According to r2SCAN-D4//rev-vdW-DF2, solid Fe(C8H10O4)(CO)3 (C8H10O4 has SMILES C=C(C(=C)C(=O)OC)C(=O)OC) (molecular solid, P21/c, 4 f.u. per primitive cell) (remark: the same calculation in rev-vdW-DF2 missed its lab check on differences between like compounds) has a static energy of sublimation ΔE<sub>sub</sub>, phonons and molecular vibrations excluded of 107.2 kJ mol⁻¹, a molar enthalpy of sublimation at T = 298 K of 101.1 kJ mol⁻¹ and a D4 London dispersion contribution to the sublimation energy (no vibrations) of 56.9 kJ mol⁻¹.
According to PBE0-D4//rev-vdW-DF2, solid CaMg(hmds)4 (P-1 molecular crystal, primitive cell of 2 formula units, disorder represented by an ordered model) (remark: the same calculation in rev-vdW-DF2 missed its lab check on differences between like compounds) has a static energy of sublimation ΔE<sub>sub</sub>, phonons and molecular vibrations excluded of 147.5 kJ mol⁻¹, a latent heat of sublimation at 298 K, estimated by subtracting 2RT from the static energy of 142.6 kJ mol⁻¹ and a D4 London dispersion contribution to the sublimation energy (no vibrations) of 175.7 kJ mol⁻¹.